Simulation summary

r2SCAN meta-GGA predicts that Rb2Mo3O10 (rubidium trimolybdate) (C2/c) (remark: without LO-TO splitting) has a highest zone-center phonon of 985 cm⁻¹. r2SCAN+rVV10 gives AgYSrTe2Se (Cmcm) (remark: without LO-TO splitting) a highest zone-center phonon of 175 cm⁻¹. r2SCAN meta-GGA gives AuScGe (F-43m) (remark: without LO-TO splitting) a highest zone-center phonon of 228 cm⁻¹. r2SCAN+rVV10 gives BaAu2GeSe4 (I222) (remark: without LO-TO splitting) a highest zone-center phonon of 272 cm⁻¹. r2SCAN meta-GGA predicts that TaScSr2O6 (C2/m) (remark: without LO-TO splitting) has a highest zone-center phonon of 838 cm⁻¹. r2SCAN+rVV10 gives RhF4 (P21/c) (remark: without LO-TO splitting) a highest zone-center phonon of 687 cm⁻¹. r2SCAN meta-GGA gives K3CoC6N6 (P2_1/c) (remark: without LO-TO splitting) a highest zone-center phonon of 2209 cm⁻¹. r2SCAN+U predicts that La4FeO8 (Cmmm) (remark: has imaginary modes; without LO-TO splitting) has a highest zone-center phonon of 695 cm⁻¹. r2SCAN meta-GGA predicts that Be2Y2SiO7 (P-42_1m) (remark: without LO-TO splitting) has a highest zone-center phonon of 1023 cm⁻¹. r2SCAN+U gives Sr3Fe2PdO9 (P-3m1) (remark: has imaginary modes; without LO-TO splitting) a highest zone-center phonon of 640 cm⁻¹. r2SCAN meta-GGA gives BaPbP2O7 (Pnma) (remark: has imaginary modes; without LO-TO splitting) a highest zone-center phonon of 1154 cm⁻¹. r2SCAN meta-GGA gives Sr2PrSbO6 (P21/c) (remark: without LO-TO splitting) a highest zone-center phonon of 712 cm⁻¹.